With CCSD(T)//ωB97X-D3(BJ), we obtain for the gas-phase reaction between SiH2I2 and CH3 yielding SiHI2 and CH4 by abstraction (remark: the same calculation in ωB97M-V missed its lab check on activation energies; its basis overbinds saddles with such heavy atoms, so the barrier is probably too low) a ΔH‡(298 K) relative to separated reactants on the doublet surface of 20.9 kJ/mol.
Calculations on the gas-phase reaction Ga(NEt2)3 + H2S → Ga(NEt2)2(SH) + HNEt2 with r2SCAN-D4//PBE0-D3(BJ) (remark: not checked against measurements; the reactants first form a complex; the barrier from the reactants' complex may be much higher) yield a ΔH‡ (298 K), one step, relative to separated reactants of -16.8 kJ/mol.
Calculations on the gas-phase reaction Si(NEt2)4 + H2O → Si(NEt2)3(OH) + HNEt2 with r2SCAN-D4//PBE0-D3(BJ) (remark: not checked against measurements; the barrier from the reactants' complex may be much higher) yield a ΔH‡ (298 K), one step, relative to separated reactants of 105.2 kJ/mol.
Calculations on the gas-phase reaction CH3C(O)OH + Si(OCH3)(OSiH3)3 → Si(OH)(OSiH3)3 + CH3OC(CH3)O (second reactant: a molecular model of a methoxy group; surface modeled: silica) with ωB97M-V//ωB97X-D3(BJ) (remark: not checked against measurements) yield a ΔH‡(298 K) relative to separated reactants on the singlet surface of 238.4 kJ/mol.
Calculations on the gas-phase reaction Ir(MeCp)(cod) → IrH(cod) + cyclo[C(CH2)CHCHCHCH] (cod: 1,5-cyclooctadiene) with ωB97M-V//PBE0-D3(BJ) (remark: this method missed its lab check on main-group barriers; the saddle lies below the separated products) yield an activation enthalpy at 298 K (one step) of 330.4 kJ/mol.
With r2SCAN-D4//PBE0-D3(BJ), we obtain for the gas-phase reaction Zn(OMe)2 → ZnH(OMe) + HCHO (remark: not checked against measurements) an enthalpy of activation at 298 K (one step) of 142.9 kJ/mol.
Calculations on the gas-phase reaction TaMe5 + NH3 → TaMe4(NH2) + CH4 with ωB97M(2)//PBE0-D3(BJ) (remark: not checked against measurements; the barrier from the reactants' complex may be much higher) yield a ΔH‡ (298 K), one step, relative to separated reactants of 32.8 kJ/mol.
With PBE0-D3(BJ)//ωB97X-D3(BJ), we obtain for the gas-phase ligand exchange GeCl4 + Al(N(CH3)2)3 → GeCl3N(CH3)2 + Al(N(CH3)2)2Cl (remark: not checked against measurements) a ΔH‡(298 K) relative to separated reactants on the singlet surface of -5.2 kJ/mol.
Calculations on the gas-phase reaction In(vinyl)Cl2 → InHCl2 + C2H2 with ωB97M(2)//PBE0-D3(BJ) (remark: not checked against measurements) yield an enthalpy of activation at 298 K (one step) of 256.4 kJ/mol.
Calculations on MoF6 + SiH2Cl2 → MoClF5 + SiH2ClF (gas-phase ligand exchange) with PW6B95-D3(BJ)//ωB97X-D3(BJ) (remark: not checked against measurements) yield a ΔH‡(298 K) relative to separated reactants on the singlet surface of 92.8 kJ/mol.
Calculations on the gas-phase reaction MoO2(NMe2)2 → MoO2H(NMe2) + MeN=CH2 with PBE0-D3(BJ) (remark: not checked against measurements) yield an enthalpy of activation at 298 K (one step) of 202.9 kJ/mol and an entropy of activation at 298 K and 1 bar (one step) of -6 J/(mol K).
Calculations on the gas-phase reaction Ge(NEt2)4 + H2O → Ge(NEt2)3(OH) + HNEt2 with ωB97M(2)//PBE0-D3(BJ) (remark: not checked against measurements; the barrier from the reactants' complex may be much higher) yield a ΔH‡ (298 K), one step, relative to separated reactants of 76.3 kJ/mol.